DFT results

Task: estimate the DFT (PBEsol) result for ordered Pb2Ge1.5Si1.5 [No. 44] (keeping the Sn4Ge3Si3 lattice).
Answer: calculated bandgap 0.00 eV

Task: estimate the HSE06 hybrid DFT result for TiGeO4 [P2/c].
Answer: calculated bandgap 3.95 eV

Task: estimate the HSE06 hybrid DFT result for WAlS4 [No. 65].
Answer: calculated bandgap 0.00 eV

Q: What does r²SCAN+SOC give for Ba2Al7Sn [P-4m2] (on the lattice of Ba2Al7Ge)?
A: The calculated bandgap is 0.00 eV.